First-principles data

Formula & Symmetry & Case & Theory & Result \\
\hline
Co7 Fe8 Ni1(110) surface & Pm-3m & - & r²SCAN & E_surf 2.53 J m-2 \\
Mg1 Os1 Sn1 Zr1 & F-43m & - & r²SCAN & formation energy from the elements -0.31 eV per atom \\
B1 O6 Sb3 & P-1 & - & HSE & static dielectric constant ε0 14.5 \\
Bi1 C2 Cs1 O6 & C2/c & - & HSE06 with spin-orbit coupling & valence-band-edge valley splitting calculated with HSE06 0.000 meV; Rashba character of the spin texture around the conduction band minimum in HSE06 0.00 %; HSE06 Rashba fraction of the VBM spin texture 0.00 % \\
O5 Sr1 V2 & Pmmn & - & r²SCAN+U & crystal density 4.19 g/cm^3; signed distance to the hull of all other phases (positive above) -1 meV/atom \\
Cd1 Cu2 Mg2 Te4 & P-3m1 & - & r²SCAN+rVV10 & net magnetization 0.00 μ_B/atom \\
MnBeB3 & P2/m & (110) surface & r²SCAN & work function φ 4.87 eV \\
CaAl2Si2-type BaCd2As2 & - & - & phonons at Γ and the response to a field (r²SCAN+rVV10) & static dielectric constant used in AMSET 20.2; effective polar-mode energy Epo 23 meV \\